Calculated properties

Task: estimate the LAK ΔSCF on r²SCAN geometries result for a Ga atom (neighbours O at 1.83, 1.84 and 1.87 Å; H at 1.65 Å; nearest metal Zn at 3.10 Å; 1.65 Å from the defect) at an O vacancy holding one H (charge +1; as H on metal; the missing O was bonded to 1 Ga and 2 Zn; nearest metals Ga at 1.9 Å, Zn at 2.1 Å, Zn at 2.2 Å, Zn at 3.0 Å and Ga at 3.0 Å) in amorphous InGaZnO4 of low density (5.24 g/cm³) (remark: not checked against measurements; a learned potential made the glass; includes a lasting rearrangement of the glass; without the cell's charged background, about 0.2 eV higher per unit of positive charge).
Answer: ΔE_B(Ga 2p) with respect to the pristine-film Ga average 0.39 eV